DFT results

* PtCs2Br6 in #225, non-spin-polarized: PBE V/N 37.6 Å^3/atom